Simulation summary

| Formula | Case | Theory | Solute-to-nearest-W distance for the Ti solute [angstrom] | Atoms-in-molecules (AIM) charge of the Ti solute atom [e] | Atomic magnetic moment of the Ti solute, Hirshfeld partitioning [μB] | Voronoi volume of the Ti solute [Å³] |
|---|---|---|---|---|---|---|
| Ti segregated at the Σ9 (114)[1-10] symmetric tilt grain boundary in bcc W | most stable site, solute coverage of 1 atom per 0.85 nm² | r2SCAN | 2.72 | 1.39 | 0.00 | 20.3 |